Computed values

Task: estimate the result of a mean-field microkinetic model on optB88-vdW//rev-vdW-DF2 (worse than guessing on published processes) for thermal ALD of ruthenium films on Ru(10$\bar{1}$1) from the diene complex Ru(dmbd)(CO)$_3$ with H$_2$O as the second reactant (doses: 10 Pa for 2 s then 100 Pa for 10 s, with 5 s purges, dmbd: 2,3-dimethylbutadiene) (remark: this model missed its lab check; the precursor already loosens a ligand as it lands; the model has no sink for the precursor's carbon, so any that stays limits growth).
Answer: lower bound of the atomic layer deposition temperature window, scanned over 50–400 °C 250 °C

Task: estimate the result of a mean-field microkinetic model on RPBE//rev-vdW-DF2 (worse than guessing on published processes) for thermal ALD of Cu on Cu(111) from [CuCl]3, then Si2H6 (doses: 10 Pa for 2 s then 100 Pa for 10 s, with 5 s purges) (remark: this model missed its lab check; growth may be false or begin too cold, as the functionals may put it too far downhill; some by-products' volatility is assumed; near this end, growth counts as unlimited only by its amount, and may be saturated; near this end, growth that counts as self-limited may still rise with the dose).
Answer: lower bound of the atomic layer deposition temperature window, scanned over 50–400 °C 350 °C

Q: What does a mean-field microkinetic model on r2SCAN+rVV10//rev-vdW-DF2 (worse than guessing on published processes) give for thermal ALD of MoSi2 on Mo/Si-terminated tetragonal MoSi2(110) from MoBr4, then SiHCl3, then H2 (doses: 10 Pa for 2 s then 100 Pa for 10 s then 100 Pa for 10 s, with 5 s purges) (remark: this model missed its lab check; growth from the precursor alone may be false; some by-products' volatility is assumed)?
A: The lower bound of the atomic layer deposition temperature window, scanned over 50–400 °C is 225 °C.

Task: estimate the result of a mean-field microkinetic model on rev-vdW-DF2 (worse than guessing on published processes) for thermal ALD of Ir on Ir(100) from Ir(acac)3, then NH3 (doses: 10 Pa for 2 s then 100 Pa for 10 s, with 5 s purges, acac: acetylacetonate) (remark: this model missed its lab check; the model has no sink for the precursor's carbon, so any that stays limits growth; saturation is unsure, as dense layers rebuild the surface; rests on which adsorbates are assumed to crowd each other; the precursor may go on decomposing, so the real window may end far lower; the film may be impure).
Answer: lower bound of the atomic layer deposition temperature window, scanned over 50–400 °C 375 °C

Task: estimate the result of a mean-field microkinetic model on r2SCAN+rVV10//rev-vdW-DF2 (worse than guessing on published processes) for a Pt(111) substrate under thermal ALD cycles of CpPtMe3 followed by O$_3$ (doses: 10 Pa for 2 s then 100 Pa for 10 s, with 5 s purges) (remark: this model missed its lab check; the precursor already loosens a ligand as it lands; the model has no sink for the precursor's carbon, so any that stays limits growth; saturation is unsure, as dense layers rebuild the surface).
Answer: lower bound of the atomic layer deposition temperature window, scanned over 50–400 °C 100 °C